First-principles data

AMSET in r²SCAN with spin-orbit coupling predicts that BSb (F-43m) (temperature: 300, carriers: electrons, doping: 19) has a thermoelectric power from AMSET for 10¹⁹ electrons/cm³ at 300 K of -345 μV/K.
HSE06 hybrid DFT predicts that HfLi₂MgNb₂O₁₈W₃ (P3) has a cell volume per atom of 11.9 Å³/atom.
a learned potential, harmonic, on a structure that the potential relaxed and DFT didn't predicts that O₅TaV (Pnma) (element: V) has a lowest zone-center optical phonon frequency (MLIP, imaginary shown as negative) of -36 cm^-1, a highest Γ-point phonon frequency without LO-TO splitting (machine-learning potential) of 1088 cm^-1, a phonon ω_min over cell-doubling q (ML potential, < 0 if imaginary) of -39 cm^-1, a frequency of the most unstable phonon mode with a machine-learned interatomic potential (negative, or 0 if all modes are stable) of -39 cm^-1 and a highest phonon wavenumber calculated with a machine-learning force field of 1089 cm^-1.
r²SCAN+U gives Bi₃Cr₃Fe₂O₁₆Pb₄ (C2) a mass per unit volume of 7.87 g cm⁻³ and an E_hull (compound itself excluded from the hull) of 86 meV per atom.